compound  space group  case  theory  remark  result
Cr₂FeIr₆ intermetallic  Fmmm  -  r2SCAN  -  quadrupole asymmetry parameter for iron 0.07
Ba₂GaGeN  P2₁/m  potassium substitutional on barium, site 2e at 0.19 0.25 0.38, in the growth that favours it most  r2SCAN+rVV10 with HSE06 band edges  -  formation energy in the 0 charge state with the Fermi level at the valence band maximum 0.92 eV; formation energy in the -1 charge state with the Fermi level at the valence band maximum 0.93 eV
K3Er3NpS8  R-3m  -  r2SCAN+rVV10  4f levels left out  formation energy E_f calculated with spin–orbit coupling (SOC) -2.119 eV atom⁻¹
TlVO(SO4)2  P212121  Cr on V's site  r2SCAN with HSE06 band edges  -  (+/0) defect level above the top of the valence band 0.47 eV
barium zinc manganese telluride (BaZnMnTe₃)  Cmcm  -  r2SCAN+SOC  -  orbital moment of Mn for c-axis magnetisation 0.025 μB; Mn orbital magnetic moment (spin quantization axis along b) 0.025 μB
copper indium aluminum selenide (Cu₂InAlSe₄)  I4̄  -  GW (G₀W₀@r2SCAN)  -  calculated electronic band gap 1.48 eV
Ba₂SrIn₃ intermetallic  Cmmm  -  r2SCAN  -  C33 41.4 GPa
TlZr2(PO4)3  R-3c  at 300 K  r2SCAN  -  lattice thermal conductivity κ_L 1.5 W m⁻¹ K⁻¹; κ_lat without phonon-isotope scattering 1.5 W m⁻¹ K⁻¹; lattice thermal conductivity κ_L for 100 nm grains 1.4 W m⁻¹ K⁻¹; thermal diffusivity α (lattice only) 0.79 mm²/s; heat-capacity-weighted anharmonic phonon linewidth as a percentage of frequency 3.4
AlVO₄ (aluminum vanadate)  P1̄  aluminum-on-vanadium antisite, site 2i at 0.2 0.1 0.84, in the growth that favours it most  r2SCAN with HSE06 band edges  -  formation energy in the +1 charge state with the Fermi level at the valence band maximum 2.60 eV; formation energy in the -1 charge state with the Fermi level at the valence band maximum 5.55 eV; formation energy in the -2 charge state with the Fermi level at the valence band maximum 8.11 eV
CsHg3F9  P6/mmm  -  r2SCAN  -  convex hull distance ΔE_hull 37 meV per atom
SrAg₅(101̄0)/PdSe₂(001) contact  -  -  r2SCAN+rVV10 with HSE06 band edges  this method failed a lab check: a barrier's change between two metals on one substrate  Φ_Bn 0.29 eV
Ba₅In₄S₇Te₄  Imm2  holes  HSE06+SOC  -  S at carrier concentration 1e+18 cm⁻³ and T = 900 K 574 μV K⁻¹; S at carrier concentration 1e+19 cm⁻³ and T = 900 K 376 μV K⁻¹; S at carrier concentration 1e+20 cm⁻³ and T = 900 K 183 μV K⁻¹; S at carrier concentration 1e+21 cm⁻³ and T = 900 K 53 μV K⁻¹